Simulation summary

At the B2GP-PLYP-D3(BJ)//ωB97X-D3(BJ) level, dissociative electron ionisation of an isolated Ge(OAc)2 molecule into Ge(OAc)⁺, neutral OAc and 2 outgoing electrons (remark: not checked against measurements) shows a 0 K thermochemical threshold energy of 10.90 eV.